Simulation summary

MnFe3Co (space group Cm), (010) surface, 3.9 Å film by r²SCAN → work function 4.6 eV
V4C3 (space group R-3m), (10-11) surface, 12.5 Å film by BLYP → work function 4.1 eV
Pt5Ge2 (space group C2/c, monoclinic), (001)-oriented surface, 11.1 Å thick film by HSE06 → work function 4.8 eV
Fe2Co, slab cut parallel to the (001) plane, parent-cubic {110} orientation, with a thickness of about 12 Å by PBEsol → work function 4.9 eV
Mg5Y, slab cut parallel to the (101) plane, approximately 13 Å in thickness, {301}-oriented in the parent tetragonal frame, cadmium in place of the outermost magnesium by r²SCAN → work function 3.8 eV
CoCu5Al4 (space group C2/m, monoclinic), (010)-oriented surface, 4.0 Å thick film by r²SCAN → work function 4.6 eV
TaMoSe4, Cl on the Se site (next to 3 Ta) in a sheet, 1 in every 24 substituted by LDA → work function 5.4 eV
LaRhNiSnAs (space group P4/nmm), (101) surface, 11.9 Å film by optPBE-vdW → work function 3.4 eV
Mg4YPt5 (space group P4/mmm, tetragonal), (110)-oriented surface, 9.4 Å thick film by PBEsol → work function 4.0 eV
platinum diselenide (PtSe2), Ga on the Pt site in a sheet, 1 in every 12 substituted by PBEsol → work function 5.7 eV
Pd2Au4In3, (001) film, about 8 Å thick (on the ordered crystal's own axes), with Sn for the outermost In by HSE06 → work function 4.6 eV
La3Pd6Zn2Al (space group P-3m1), (10-10) surface, 4.9 Å film by HSEsol → work function 4.0 eV
Ti2MoAl3, slab cut parallel to the (100) plane, slab thickness of about 8 Å, surface indexed in the ordered cell by TM → work function 4.2 eV
Mg2PdBi (space group P4/mmm, tetragonal), (110)-oriented surface, 9.3 Å thick film by r²SCAN → work function 4.0 eV
tantalum ditelluride (TaTe2) (space group R3m, rhombohedral), atomically thin sheet, 1-layer slab by LDA → work function 5.2 eV
BaNi3 (space group R-3m), (11-20) surface, 10.2 Å film by LDA → work function 3.2 eV
ZrCuGe (space group Pnma, orthorhombic), (001)-oriented surface, 14.6 Å thick film by LDA → work function 3.7 eV
Zr2TiNbN4 (space group P-6m2, hexagonal), (11-20)-oriented surface, 4.6 Å thick film by r2SCAN+rVV10 → work function 3.8 eV
tetraberyllium boride (Be4B) (space group P4/nmm, tetragonal), (100)-oriented surface, 8.3 Å thick film by rev-vdW-DF2 → work function 5.0 eV
Ti2WNi (space group P4/mmm, tetragonal), (110)-oriented surface, 4.4 Å thick film by LDA → work function 4.2 eV
Nb5W3 (space group P4/mmm, tetragonal), (110)-oriented surface, 11.4 Å thick film by rev-vdW-DF2 → work function 4.7 eV
Zr6GeBi2 (space group P-62m, hexagonal), (10-10)-oriented surface, 6.6 Å thick film by LDA → work function 4.0 eV
La2AgF8 (space group C2/m), (010) surface, 16.9 Å film by HISS → work function 6.6 eV
Ge2Si3C5, Pb on the Si site (site 2 of 3) in a sheet, 1 in every 12 substituted by MVS (remark: doubtful) → work function 4.8 eV
Ru7Co (space group P-6m2, hexagonal), (11-20)-oriented surface, 6.7 Å thick film by r²SCAN (remark: doubtful) → work function 4.4 eV
Ti3SiO (space group Cmcm, orthorhombic), (110)-oriented surface, 9.0 Å thick film by r²SCAN → work function 3.7 eV
Hf10Ga6C (space group P-31m, trigonal), (10-11)-oriented surface, 8.7 Å thick film by PBEsol → work function 3.6 eV
TaSiP, slab cut parallel to the (100) plane, slab thickness of about 8 Å, surface indexed in the ordered cell by HSE06 → work function 4.8 eV
Au2Al, slab cut parallel to the (001) plane, thickness of about 11 Å, with substitution of the outermost Au by Zn by PBEsol → work function 4.1 eV
Mg4ZnSn3 (space group P4/mmm), (110) surface, 6.8 Å film by PBEsol → work function 4.0 eV
Hf6MoAl (space group I4/mmm, tetragonal), (100)-oriented surface, 11.3 Å thick film by r²SCAN → work function 4.1 eV
Pd3Ni (space group I4/mmm, tetragonal), (100)-oriented surface, 3.8 Å thick film by HSE03 → work function 4.7 eV